DFT results

Task: estimate the r2SCAN+rVV10 result for a top Mn atom (originally bonded to 5 Cl) carrying 1 PEt3 on MnCl2(10-14) (cell area 1.58 nm²).
Answer: Bader partial charge on the manganese atom 1.36 e, net Bader charge of all ligands 0.16 e, outward atomic displacement of Mn 0.32 Å, shortest bond length between the Mn atom and the surface 2.47 Å and CN of Mn to the surface (remaining bonds, excluding ligands) 5

Q: What does LAK with a full core hole on r2SCAN geometries give for an O atom (neighbours Ga at 1.96 Å (which has 4 O), Ga at 2.00 Å (4 O), In at 2.15 Å (5 O), In at 2.23 Å (6 O); 2.98 Å from the defect) at an O vacancy (charge +2; the missing O was bonded to 1 In and 2 Ga; nearest metals In at 2.2 Å, Ga at 2.4 Å, Ga at 2.8 Å, In at 2.9 Å and In at 3.4 Å) in amorphous ternary oxide containing indium and gallium in a mole ratio of 1 to 1 (broadening of 1 eV, energy axis shifted so the ZnO peak matches experiment) (remark: such values missed their lab check; a learned potential made the glass; includes a lasting rearrangement of the glass)?
A: The oxygen K-edge XAS onset (0.25 Mb cross-section threshold) is 532.52 eV, the center of mass of the O K-edge XAS spectrum between 528 and 548 eV is 538.50 eV, the energy of the 1st of 2 peaks in the oxygen K-edge X-ray absorption spectrum is 534.0 eV and the O K-edge absorption peak energy (2nd of 2 peaks) is 539.7 eV.